* corundum (Al₂O₃), defect pair of a Mg substitutional on Al and a Mg substitutional on Al, in its lowest form at each charge: HSEsol (remark: the spin is unsure; the supercell may bias an open shell's anisotropy; not checked against measurements) lowest of the three principal elastic dipole components, charge +1, Fermi level pinned to the VBM (positive = lattice dilation) 12.3 eV, elastic dipole tensor, middle principal component, q = +1, EF at VBM, positive if the defect expands the lattice 18.6 eV, elastic dipole tensor, max. principal value (q = +1, EF at VBM, > 0 for expansion) 24.1 eV
* silicon dangling-bond site (two N and one O back-bonds) occupied by As, near the interface of a Si₂N₂O layer on Si(001), 3.4 Å into the amorphous Si2N2O from interface 2: HISS (remark: one site in one model; one charge is only metastable; the same calculation in HSE06 missed its lab check) (0/-1) charge transition level above the Si VBM 2.47 eV